Calculated properties

Sulfur replacing oxygen (S_O) in B-tantalum pentoxide (Wyckoff site 4e with 2 Ta neighbors at an average distance of 1.91 Å, chemical potentials set to those of the pure elements) was studied in HSE06 hybrid DFT (remark: an unsure finite-size correction; not checked against measurements), where its formation energy with Fermi level at valence band top (charge +6) equals -9.23 eV.
Within r²SCAN with HSE06 band edges, vanadium replacing silicon in 3C-silicon carbide (No. 216) (under the most favourable growth conditions for the dopant, Δμ_V = -1.21 eV and Δμ_Si = -0.59 eV relative to the elemental phases) (remark: not checked against measurements) is found to have a formation energy with Fermi level at valence band top (charge +1) of 1.14 eV, a formation energy with Fermi level at valence band top (charge -1) of 5.05 eV and a formation energy with Fermi level in mid gap of 2.25 eV.